First-principles data

crystal & space group & functional & remark & mixing enthalpy with respect to Imm2 B4AlP3As2 and Imm2 B4AlSb3As2 [meV/atom] \\
\hline
B4AlSbP2As2 & Imm2 & DFT-PBEsol & doubtful: the cell and its end members may not have kept one structure & 5.129 \\